DFT results

compound; case; method; remark; result
reaction Zr(CH₃)₂* → Zr(CH₃)* + CH₃* on Al-terminated D0₂₃-ZrAl₃(110); -; harmonic transition-state theory on optB88-vdW//rev-vdW-DF2; "the same calculation in rev-vdW-DF2 missed its lab check on barriers; the saddle has no imaginary mode on a rigid slab"; "base-10 logarithm of the forward reaction rate constant in s⁻¹ at 200 °C 4.9; base-10 logarithm of the forward reaction rate constant in s⁻¹ at 300 °C 6.6; base-10 logarithm of the forward reaction rate constant in s⁻¹ at 400 °C 7.8; log10 of the reverse rate constant in s⁻¹ at 300 °C, per site at unit coverages 7.7"
reaction Ir(MeCp)(chd)* + O* → Ir(MeCp)* + cyclo[CH(O)CHCH2CH2CHCH]* on Ir(111) precovered with 5.0 O per nm²; 1.61 nm² cell, chd: 1,3-cyclohexadiene; harmonic transition-state theory on rev-vdW-DF2; "this method missed its lab check on clean surfaces' barriers; the path may rise further; only an estimate, as no saddle converged; may be too fast, as any rise to the separated fragments isn't counted"; "log10 of the forward rate coefficient in s⁻¹ per surface site at 200 °C, for unit coverages of the reactants 3.1; log10 of the forward rate coefficient in s⁻¹ per surface site at 300 °C, for unit coverages of the reactants 4.8; log10 of the forward rate coefficient in s⁻¹ per surface site at 400 °C, for unit coverages of the reactants 6.1"
the reaction (CH3)2NNH2* → N(CH3)2* + NH2* on Ru(0001) precovered with 11.8 F per nm²; 1.02 nm² cell; harmonic transition-state theory on r2SCAN+rVV10//rev-vdW-DF2; "the same calculation in rev-vdW-DF2 missed its lab check on clean surfaces' barriers; the barrier may be too high, as the path starts above the reactants' lowest state; may be too fast, as any rise to the separated fragments isn't counted"; "base-10 logarithm of the forward reaction rate constant in s⁻¹ at 200 °C -3.0; base-10 logarithm of the forward reaction rate constant in s⁻¹ at 300 °C -0.4; base-10 logarithm of the forward reaction rate constant in s⁻¹ at 400 °C 1.5"
the reaction Rh(CH2CHCHCH2)(Cp)* → Rh(Cp)* + CH2CHCHCH2* on Rh(111) precovered with 1.9 (Cp) per nm²; 1.57 nm² cell; harmonic transition-state theory on rev-vdW-DF2; "this method missed its lab check on clean surfaces' barriers; an adsorbate's ring lies on the surface, and has nearly left its metal; an adsorbed state may be short-lived; the barrier may be too high, as the path starts above the reactants' lowest state; DFT didn't follow the whole path; may be too fast, as any rise to the separated fragments isn't counted"; "base-10 logarithm of the forward reaction rate constant in s⁻¹ at 200 °C -0.2; base-10 logarithm of the forward reaction rate constant in s⁻¹ at 300 °C 2.0; base-10 logarithm of the forward reaction rate constant in s⁻¹ at 400 °C 3.5"
reaction Al(EtCp)I2* → Al(EtCp)I* + I* on Al/Ir-terminated IrAl(110); -; harmonic transition-state theory on rev-vdW-DF2; "this method missed its lab check on barriers; an adsorbate's ring lies on the surface, and has nearly left its metal; DFT didn't follow the whole path"; "base-10 logarithm of the forward reaction rate constant in s⁻¹ at 200 °C 12.1; base-10 logarithm of the forward reaction rate constant in s⁻¹ at 300 °C 12.1; base-10 logarithm of the forward reaction rate constant in s⁻¹ at 400 °C 12.1; log10 of the reverse rate constant in s⁻¹ at 300 °C, per site at unit coverages 8.3"
elementary step CH₂C(CH₂)NCCH₂* → CH₂CNCCH₂* + CH₂* on CoSi₂(110) with mixed Co/Si termination; -; harmonic transition-state theory on optB88-vdW//rev-vdW-DF2; the same calculation in rev-vdW-DF2 missed its lab check on barriers; "base-10 logarithm of the forward reaction rate constant in s⁻¹ at 200 °C -1.1; base-10 logarithm of the forward reaction rate constant in s⁻¹ at 300 °C 1.5; base-10 logarithm of the forward reaction rate constant in s⁻¹ at 400 °C 3.2; log10 of the reverse rate constant in s⁻¹ at 300 °C, per site at unit coverages -0.5"
the reaction Ru(tmm)(CO)* → Ru(CO)* + tmm* on Al/Ru-terminated RuAl(110); tmm: trimethylenemethane; harmonic transition-state theory on r2SCAN+rVV10//rev-vdW-DF2; "the same calculation in rev-vdW-DF2 missed its lab check on barriers; no saddle, and the path may rise further; the slab's lower magnetic state isn't used"; "base-10 logarithm of the forward reaction rate constant in s⁻¹ at 200 °C 4.4; base-10 logarithm of the forward reaction rate constant in s⁻¹ at 300 °C 5.8; base-10 logarithm of the forward reaction rate constant in s⁻¹ at 400 °C 6.9; log10 of the reverse rate constant in s⁻¹ at 300 °C, per site at unit coverages 12.4"
reaction Me-amd* → CH3CNCH3* + CH3N* on Al-terminated NiAl(100); Me-amd: N,N'-dimethylacetamidinate; harmonic transition-state theory on RPBE//rev-vdW-DF2; -; "base-10 logarithm of the forward reaction rate constant in s⁻¹ at 200 °C 11.7; base-10 logarithm of the forward reaction rate constant in s⁻¹ at 300 °C 12.1; base-10 logarithm of the forward reaction rate constant in s⁻¹ at 400 °C 12.3; log10 of the reverse rate constant in s⁻¹ at 300 °C, per site at unit coverages 7.1"
elementary step Hf(HBr)NBr₃* → HfNBr₃* + HBr* on HfN(100) with mixed Hf/N termination; -; harmonic transition-state theory on optB88-vdW//rev-vdW-DF2; "the same calculation in rev-vdW-DF2 missed its lab check on barriers; freeing the products takes more than this barrier; only an estimate, as no saddle converged; a reactant or product has no intact minimum"; "base-10 logarithm of the forward reaction rate constant in s⁻¹ at 200 °C 9.5; base-10 logarithm of the forward reaction rate constant in s⁻¹ at 300 °C 9.9; base-10 logarithm of the forward reaction rate constant in s⁻¹ at 400 °C 10.2"
CH₃CH₂OH(ads) → CH₃CH₂O(ads) + H(ads) on acetylacetonate-covered Mo(110) (2.3 ligands/nm²); 1.75 nm² cell, acac: acetylacetonate; harmonic transition-state theory on RPBE//rev-vdW-DF2; "the layer has a lower arrangement that the search missed; the barrier may be too high, as the path starts above the reactants' lowest state; the reactant is unbound in this method, so this means little"; "base-10 logarithm of the forward reaction rate constant in s⁻¹ at 200 °C 6.9; base-10 logarithm of the forward reaction rate constant in s⁻¹ at 300 °C 8.1; base-10 logarithm of the forward reaction rate constant in s⁻¹ at 400 °C 8.9"
dissociation of adsorbed CH₃F into adsorbed CH₃ and F on Si/Ti-terminated C54 TiSi₂(131) (a < b < c setting); -; harmonic transition-state theory on RPBE//rev-vdW-DF2; a structure isn't fully relaxed; "base-10 logarithm of the forward reaction rate constant in s⁻¹ at 200 °C 10.0; base-10 logarithm of the forward reaction rate constant in s⁻¹ at 300 °C 10.7; base-10 logarithm of the forward reaction rate constant in s⁻¹ at 400 °C 11.2; log10 of the reverse rate constant in s⁻¹ at 300 °C, per site at unit coverages -7.3; log10 of the fraction of gas-phase collisions with the surface that lead to reaction at 300 °C -1.9"
SiH₃Cl* → SiH₂Cl* + H* on Si-terminated IrSi(011) (b < a < c) with 19.1 Ir nm⁻² preadsorbed; A = 1.57 nm²; harmonic transition-state theory on rev-vdW-DF2; "this method missed its lab check on clean surfaces' barriers; it may split as it lands; the saddle is mainly another motion than the bond's breaking"; "base-10 logarithm of the forward reaction rate constant in s⁻¹ at 200 °C 10.6; base-10 logarithm of the forward reaction rate constant in s⁻¹ at 300 °C 10.8; base-10 logarithm of the forward reaction rate constant in s⁻¹ at 400 °C 11.0"
reaction AlH2(dmap)* → AlH2* + dmap* on Al/Cu-terminated η2-CuAl(001) (axes b < c < a); dmap: 1-dimethylamino-2-propoxide; harmonic transition-state theory on RPBE//rev-vdW-DF2; -; "base-10 logarithm of the forward reaction rate constant in s⁻¹ at 200 °C -3.7; base-10 logarithm of the forward reaction rate constant in s⁻¹ at 300 °C -0.6; base-10 logarithm of the forward reaction rate constant in s⁻¹ at 400 °C 1.6; log10 of the reverse rate constant in s⁻¹ at 300 °C, per site at unit coverages 5.0; log10 of the fraction of gas-phase collisions with the surface that lead to reaction at 300 °C -7.7"